## bare RuAl(110), ordered monolayer of the thiol C12H26S (R-SH → RS* + ½ H2, R = dodecyl), 3.99 molecules per nm², 1 per cell
optB88-vdW on rev-vdW-DF2 geometries results
remark: this kind of calculation missed its lab check; r2SCAN+rVV10's magnetism here may be an artefact; such changes were mostly too negative; noisy by about 0.05 eV
work function shift relative to the uncoated surface: -1.21 eV

## tetragonal CuAl2 (space group I4/mcm, tetragonal), freestanding (101) thin film (t = 0.75 nm), 12 atomic planes, both sides ending in Al 0.34 Å above the adjacent Cu plane as cut, ordered Cl overlayer adsorbed on the upper side at 4.3 atoms nm⁻², current in the [010] direction at 300 K
RPBE on rescaled r2SCAN geometries results
remark: not checked against measurements
ballistic Landauer conductance per unit width at μ − EF = -0.2 eV: 5.69 G₀/nm
ballistic Landauer conductance per unit width at μ − EF = -0.1 eV: 5.79 G₀/nm
ballistic Landauer conductance per unit width at μ − EF = +0.1 eV: 6.40 G₀/nm
ballistic Landauer conductance per unit width at μ − EF = +0.2 eV: 5.73 G₀/nm